DFT results

As measured, AgI (F-43m) has a = 6.496 Å (miersite, sphalerite type, 298 K, X-ray diffraction). We ran LDA on AgI (space group F-43m) and found that its lattice constant a is 6.351 Å.